{"formula": "La2Sc2As2O", "sg": "No. 139", "xc": "r2SCAN meta-GGA", "N_5d(EF) of La in states/(eV·La atom)": 0.89, "N_4f(EF) of La in states/(eV·La atom)": 0.10, "N_3d(EF) of Sc in states/(eV·Sc atom)": 1.15, "N_4s(EF) of As in states/(eV·As atom)": 0.006, "N_4p(EF) of As in states/(eV·As atom)": 0.084, "N_2p(EF) of O in states/(eV·O atom)": 0.046}